Computed values

hybrid DFT (HSE06) predicts that a (10-10) film of CoAuSn4 (about 8 Å thick ({211} on the underlying cubic axes), with Bi for the outermost Sn) (remark: doubtful: a label or description may not fit the structure that was computed) has an electron work function of 4.31 eV.
TASK predicts that a nanosheet of NbW₂S₅Te (remark: doubtful) has an electron work function of 5.17 eV.